Computed values

Compound & Symmetry & System & Functional & Remark & ⁶⁷Zn HFC tensor eigenvalue of least magnitude [MHz] & Middle ⁶⁷Zn A-tensor principal value (ordered by magnitude) [MHz] & ⁶⁷Zn principal hyperfine coupling constant (largest in magnitude) [MHz] \\
\hline
wurtzite ZnO & P63mc & Sb on Zn's site, charge +2, spin 1/2, about C3v symmetry, nucleus: Zn with 4 O at 1.93 to 2.09 Å, 3.35 Å from the atom with the most spin, mean of 3 alike & HSE06 hybrid DFT & this charge is never the stable one; the isotropic part lacks core polarization & 0.48 & 0.63 & 1.50 \\
InGaZnO4 & P2/m & Si on Ga's site next to interstitial F, Ga and Zn ordered in rows, charge +1, spin 1/2, about C1 symmetry, nucleus: Zn with 5 O at 1.95 to 2.17 Å, 2.0 Å from the atom with the most spin & HSE06 hybrid DFT & a lower, rearranged state exists; the isotropic part lacks core polarization & -22.0 & -23.9 & -25.4 \\